orthorhombic AgNa2P in Cmcm, no. 63
functional: an optimally tuned hybrid (PBE-based)
tuned share of exact exchange at short range: 24.1 %
spread of the Wannier function that it's tuned on: 3.26 Å²

monoclinic CuTeSeCl in P2_1/c, no. 14
functional: an optimally tuned hybrid (PBE-based)
tuned share of exact exchange at short range: 26.7 %
spread of the Wannier function that it's tuned on: 0.54 Å²

orthorhombic ZnBaOTe in Cmcm, no. 63
functional: an optimally tuned hybrid (PBE-based)
tuned share of exact exchange at short range: 34.0 %
spread of the Wannier function that it's tuned on: 3.55 Å²

tetragonal VNbO5 in P4/nmm, no. 129
functional: an optimally tuned hybrid (PBE-based)
tuned share of exact exchange at short range: 20.9 %
spread of the Wannier function that it's tuned on: 1.20 Å²

triclinic ordered CuIn0.5Al0.5Se0.5S1.5 in P1, no. 1
functional: an optimally tuned hybrid (PBE-based)
tuned share of exact exchange at short range: 26.1 %
spread of the Wannier function that it's tuned on: 4.16 Å²

monoclinic As2Se3 in P2_1/c, no. 14
functional: an optimally tuned hybrid (PBE-based)
tuned share of exact exchange at short range: 25.2 %
spread of the Wannier function that it's tuned on: 2.94 Å²

Na3LiWO5 in P-1
functional: an optimally tuned hybrid (PBE-based)
tuned share of exact exchange at short range: 26.0 %
spread of the Wannier function that it's tuned on: 1.06 Å²

InSbSe in Pbam
functional: an optimally tuned hybrid (PBE-based)
tuned share of exact exchange at short range: 26.1 %
spread of the Wannier function that it's tuned on: 8.52 Å²

monoclinic Mg6Se5S in C2/m, no. 12
functional: an optimally tuned hybrid (PBE-based)
tuned share of exact exchange at short range: 38.1 %
spread of the Wannier function that it's tuned on: 2.31 Å²

orthorhombic BeZnO2 in Pna2_1, no. 33
functional: an optimally tuned hybrid (PBE-based)
tuned share of exact exchange at short range: 30.8 %
spread of the Wannier function that it's tuned on: 0.94 Å²

rhombohedral UCa3O6 in R-3, no. 148
functional: an optimally tuned hybrid (PBE-based)
tuned share of exact exchange at short range: 23.8 %
spread of the Wannier function that it's tuned on: 1.14 Å²

trigonal Bi2BaO6 in P-31m, no. 162
functional: an optimally tuned hybrid (PBE-based)
tuned share of exact exchange at short range: 20.5 %
spread of the Wannier function that it's tuned on: 2.94 Å²

AgHg2GaS4 in I-42m
functional: an optimally tuned hybrid (PBE-based)
tuned share of exact exchange at short range: 25.1 %
spread of the Wannier function that it's tuned on: 2.29 Å²

monoclinic SrGe7N10 in Pc, no. 7
functional: an optimally tuned hybrid (PBE-based)
tuned share of exact exchange at short range: 22.4 %
spread of the Wannier function that it's tuned on: 1.52 Å²

beta-MoMgO4
functional: an optimally tuned hybrid (PBE-based)
tuned share of exact exchange at short range: 24.5 %
spread of the Wannier function that it's tuned on: 1.04 Å²

CuBC4N4 in P-43m
functional: an optimally tuned hybrid (PBE-based)
tuned share of exact exchange at short range: 24.9 %
spread of the Wannier function that it's tuned on: 1.68 Å²

tetragonal SnAl2Te in I-42d, no. 122
functional: an optimally tuned hybrid (PBE-based)
tuned share of exact exchange at short range: 25.8 %
spread of the Wannier function that it's tuned on: 5.02 Å²

tetragonal InCu2BSe4 in I-4, no. 82
functional: an optimally tuned hybrid (PBE-based)
tuned share of exact exchange at short range: 25.2 %
spread of the Wannier function that it's tuned on: 4.94 Å²

ScRhO3 in Pnma
functional: an optimally tuned hybrid (PBE-based)
tuned share of exact exchange at short range: 13.1 %
spread of the Wannier function that it's tuned on: 1.22 Å²

rhombohedral In2ZnPbO6 in R3, no. 146
functional: an optimally tuned hybrid (PBE-based)
tuned share of exact exchange at short range: 19.8 %
spread of the Wannier function that it's tuned on: 1.17 Å²

rhombohedral ordered ZnTe0.25Se0.75 in R3m, no. 160
functional: an optimally tuned hybrid (PBE-based)
tuned share of exact exchange at short range: 35.8 %
spread of the Wannier function that it's tuned on: 3.51 Å²

orthorhombic PbAg2GeS4 in Ama2, no. 40
functional: an optimally tuned hybrid (PBE-based)
tuned share of exact exchange at short range: 22.3 %
spread of the Wannier function that it's tuned on: 3.02 Å²

cubic Zn2Ge3O8 in P4_332, no. 212
functional: an optimally tuned hybrid (PBE-based)
tuned share of exact exchange at short range: 27.3 %
spread of the Wannier function that it's tuned on: 0.87 Å²

trigonal Cu2CaS2 in P-3m1, no. 164
functional: an optimally tuned hybrid (PBE-based)
tuned share of exact exchange at short range: 25.7 %
spread of the Wannier function that it's tuned on: 2.48 Å²

orthorhombic Sc2Ba2O5 in Pbam, no. 55
functional: an optimally tuned hybrid (PBE-based)
tuned share of exact exchange at short range: 24.8 %
spread of the Wannier function that it's tuned on: 1.54 Å²

tetragonal InMg2AgTe4 in I-42m, no. 121
functional: an optimally tuned hybrid (PBE-based)
tuned share of exact exchange at short range: 37.1 %
spread of the Wannier function that it's tuned on: 3.06 Å²

spinel MgSc2Se4 in Fd-3m
functional: an optimally tuned hybrid (PBE-based)
tuned share of exact exchange at short range: 36.8 %
spread of the Wannier function that it's tuned on: 2.42 Å²

tetragonal Sn2ZrO6 in P4_2/mnm, no. 136
functional: an optimally tuned hybrid (PBE-based)
tuned share of exact exchange at short range: 25.4 %
spread of the Wannier function that it's tuned on: 0.96 Å²

Y2(SO4)3 in R-3c
functional: an optimally tuned hybrid (PBE-based)
tuned share of exact exchange at short range: 41.6 %
spread of the Wannier function that it's tuned on: 2.95 Å²

tetragonal BaS3 in P-42_1m, no. 113
functional: an optimally tuned hybrid (PBE-based)
tuned share of exact exchange at short range: 28.5 %
spread of the Wannier function that it's tuned on: 2.43 Å²

orthorhombic AlCdCuTe3 in C222_1, no. 20
functional: an optimally tuned hybrid (PBE-based)
tuned share of exact exchange at short range: 34.0 %
spread of the Wannier function that it's tuned on: 3.08 Å²

Tl2CdSnTe4 in I-42m
functional: an optimally tuned hybrid (PBE-based)
tuned share of exact exchange at short range: 25.2 %
spread of the Wannier function that it's tuned on: 5.07 Å²